First-principles data

According to DFT-PBEsol, Bi₂CaBaO₄I₂ in Amm2 has a polycrystalline shear modulus in the Voigt-Reuss-Hill approximation of 21.72 GPa, an E_Hill of 55.40 GPa, a maximum zone-centre phonon frequency ω_max of the modelled cell of 520.1 1/cm, a formation energy referenced to the Cmcm phases of CaBiO₂I and BaBiO₂I of 11.10 meV/atom, a Poisson's ratio (Voigt–Reuss–Hill average) of 0.276 and a longitudinal sound speed in the polycrystalline material of 3.243 km/s.